| Crystal | System | Functional | Si-O distance (bond to the leaving group) [Å] | Magnitude of the imaginary frequency [cm-1] | Si-O distance (forming bond) [Å] | Angle between the forming bond and the bond to the leaving group [degrees] |
|---|---|---|---|---|---|---|
| the first transition state in the aqueous cleavage of the Si-O bond of SiF3-OHf(OH)3 (a cluster model of a silicate of Hf) by water (helped by H3PO4) | 3 further explicit waters, etchant at 1 mol/L, associative path; at this point: Si-O forms and 2 H transfers | B3LYP-D4/C-PCM | 1.608 | 630 | 1.880 | 89 |